DFT results

r²SCAN on r²SCAN+rVV10 geometries gives the reaction P=O + H2 → P(H)-OH of one molecule with one P=O bond in borophosphosilicate glass with a 3:2:14 molar ratio of boron to phosphorus to silicon (model composition Si28B6P4O75) (at one 1.46 Å bond picked for a low transition state, with the attacked P bonded to O at 1.46, O at 1.56, O at 1.57 and O at 1.58 Å, and the double bond's O to 1 P) (remark: not checked against measurements; the glass is a bond-switching model) a reactant complex energy with respect to the isolated molecule and the empty glass of 0.30 eV.
r²SCAN+rVV10 gives the reaction Si-OH + HBr → Si-Br + H2O of one molecule with one Si-OH bond in amorphous SiO2 network averaging 1/6 OH group per Si atom (model stoichiometry Si36O75H6) (at one 1.61 Å bond picked as typical, with the attacked Si bonded to 4 O, and the leaving O to 1 H and 1 Si at an angle of 121° to the bond) (remark: not checked against measurements; the glass is a bond-switching model; includes a lasting rearrangement of the glass) a reactant complex energy with respect to the isolated molecule and the empty glass of -0.44 eV.
rev-vdW-DF2 on r²SCAN+rVV10 geometries gives the reaction Ge-Se + HCl → Ge-Cl + H-Se of one molecule with one Ge-Se bond in glassy GeSe2 (at one 2.44 Å bond picked for a low transition state, with the attacked Ge bonded to 2 Se, and the leaving Se to 2 Ge at an angle of 94° to the bond) (remark: not checked against measurements; a learned potential made the glass) a reactant complex energy with respect to the isolated molecule and the empty glass of -0.15 eV.
rev-vdW-DF2 on r²SCAN+rVV10 geometries gives the reaction Ge-Se + HF → Ge-F + H-Se of one molecule with one Ge-Se bond in glassy GeSe (at one 2.55 Å bond picked for a low transition state, with the attacked Ge bonded to 2 Se, and the leaving Se to 2 Ge at an angle of 107° to the bond) (remark: not checked against measurements; a learned potential made the glass) a reactant complex energy with respect to the isolated molecule and the empty glass of -0.26 eV.
r²SCAN+rVV10 gives the reaction Si-N + HCl → Si-Cl + H-N of one molecule with one Si-N bond in glassy Si4O5N2 (at one 1.62 Å bond picked for a low transition state, with the attacked Si bonded to 4 N, and the leaving N to 2 Si at an angle of 142° to the bond) (remark: not checked against measurements; a learned potential made the glass) a reactant complex energy with respect to the isolated molecule and the empty glass of -0.45 eV.
r²SCAN on r²SCAN+rVV10 geometries gives the reaction Si-C + CH3OH → Si-OCH3 + H-C of one molecule with one Si-C bond in amorphous organosilica (SiCOH) with a quarter of its siloxane linkages replaced by Si-CH2-Si (represented by Si32C16O48H32) (at one 1.86 Å bond picked for a low transition state, with the attacked Si bonded to 3 O and 1 C, and the leaving C to 2 H and 2 Si at angles of 108°, 111° and 114° to the bond) (remark: not checked against measurements; the glass is a bond-switching model) a reactant complex energy with respect to the isolated molecule and the empty glass of -0.15 eV.
PBE0-D3(BJ) on r²SCAN+rVV10 geometries predicts that the reaction Se-Se + HCl → Se-Cl + H-Se of one molecule with one Se-Se bond in amorphous As2Se3 (at one 2.35 Å bond picked as typical, with the attacked Se bonded to 1 Se and 1 As, and the leaving Se to 1 Se and 1 As at an angle of 103° to the bond) (remark: not checked against measurements; a learned potential made the glass) has a reactant complex energy with respect to the isolated molecule and the empty glass of -0.21 eV.
PBE0-D3(BJ) on r²SCAN+rVV10 geometries gives the reaction Si-Si + HBr → Si-Br + H-Si of one molecule with one Si-Si bond in silicon (amorphous, hydrogenated, 10 at.% H, cell formula H12Si108) (at one 2.29 Å bond picked as typical, with the attacked Si bonded to 1 H and 3 Si, and the leaving Si to 4 Si at angles of 103°, 113° and 123° to the bond) (remark: not checked against measurements; a learned potential made the glass; some cells of the glass have a lower form) a reactant complex energy with respect to the isolated molecule and the empty glass of 0.77 eV.